Calculations on Ba8ORh2 (C2/m, #12) with r2SCAN+rVV10 yield a mean Bader basin volume V_Bader of Ba of 47.3 Å3, a mean Bader basin volume V_Bader of Rh of 40.1 Å3 and a mean Bader basin volume V_Bader of O of 18.1 Å3.

With r2SCAN+U, we obtain for K5O6Pu (C2/m, #12) a mean Bader basin volume V_Bader of K of 19.9 Å3, a mean Bader basin volume V_Bader of Pu of 13.3 Å3 and a mean Bader basin volume V_Bader of O of 16.8 Å3.

Calculations on AgAuBr6Rb (P1, #1) with r2SCAN+rVV10 yield a mean Bader basin volume V_Bader of Rb of 29.6 Å3, a mean Bader basin volume V_Bader of Ag of 21.3 Å3, a mean Bader basin volume V_Bader of Au of 21.5 Å3 and a mean Bader basin volume V_Bader of Br of 36.7 Å3.

With r2SCAN+rVV10, we obtain for Br4CsMgRb (P21/m, #11) a mean Bader basin volume V_Bader of Cs of 40.5 Å3, a mean Bader basin volume V_Bader of Rb of 28.9 Å3, a mean Bader basin volume V_Bader of Mg of 6.2 Å3 and a mean Bader basin volume V_Bader of Br of 45.0 Å3.